Simulation summary

C₁₄H₁₆N₈O₄Pt [P1̄] was studied in hybrid DFT (HSE06), where its computed E_g (direct) equals 3.38 eV, its computed electronic band gap E_g with SOC included equals 3.42 eV and its computed direct band gap with SOC equals 3.42 eV. Within r2SCAN+rVV10, CsLiOsCl₆ [P312] is found to have an in-plane (ab) electron effective mass of 6.0 m_e and an electron effective mass along [001] of 9.9 m_e. Sr₂Au₄Ge₃Si [P4̄m2] was studied in DFT (r2SCAN), where its electric field gradient V_zz at Sr equals 1.33 ×10²¹ V/m², its asymmetry parameter of the electric field gradient at Sr equals 0.23, its magnitude of the Sr quadrupole coupling constant equals 9.80 MHz, its highest Sr NQR frequency equals 1.63 MHz, its electric field gradient V_zz at Si equals -2.51 ×10²¹ V/m² and its asymmetry parameter of the electric field gradient at Si equals 0.00. Within DFT (r2SCAN), SrCuP₂ [Cmcm] is found to have an average Bader volume of Sr of 17.6 Å^3, an average Bader volume of Cu of 13.2 Å^3 and an average Bader volume of P of 22.1 Å^3. CaB₂Se₆ [Cmce] was studied in r2SCAN+rVV10, where its elastic stiffness C44 equals 8.4 GPa, its elastic stiffness C55 equals 8.5 GPa and its elastic stiffness C66 equals 30.2 GPa. Within r2SCAN+rVV10, CsMg4Sb2As [P4/mmm] is found to have a distance to the convex hull of 24 meV per atom, a crystal binding energy relative to isolated atoms of 2.78 eV atom⁻¹, a calculated density of 3.83 g/cm^3 and an E_form (SOC) of -0.689 eV atom⁻¹. Tm₆TeO₁₂ [R3̄] was studied in r2SCAN shifted to the HSE06 gap, where its static index of refraction (electronic only) equals 1.91, its high-frequency dielectric constant ε_∞ equals 3.63, its 589 nm refractive index equals 1.93, its Δn(λ → ∞) equals 0.024, its double refraction for 589 nm light equals 0.025 and its Abbe no. equals 49. Within r2SCAN+rVV10, C32H36N8O2Tl2 [P-1] is found to have an electron effective mass m* of 9.30 m_e. Ta3Mn2Rh [P4/mmm] was studied in DFT (r2SCAN), where its elastic stiffness C11 equals 415 GPa, its elastic stiffness C12 equals 133 GPa, its elastic stiffness C13 equals 203 GPa, its elastic stiffness C33 equals 352 GPa, its elastic stiffness C44 equals 91.5 GPa and its elastic stiffness C66 equals 77.3 GPa. Within DFT (r2SCAN), Ta₄CuGaC₂ [P6̄m2] is found to have a wavelength of the reflectance dip of 440 nm and a reflectance at the dip of 43 %. Within DFT (r2SCAN), CsK₂PdF₅ [P4/mbm] is found to have a mean Bader effective charge Q_B of Cs of 0.90 e, a mean Bader effective charge Q_B of K of 0.89 e, a mean Bader effective charge Q_B of Pd of 1.04 e and a mean Bader effective charge Q_B of F of -0.74 e. Within DFT (r2SCAN), K₃Tl₃ZnF₈ [R3̄m] is found to have an average Bader volume of K of 19.2 Å^3, an average Bader volume of Tl of 29.2 Å^3, an average Bader volume of Zn of 8.9 Å^3 and an average Bader volume of F of 15.7 Å^3.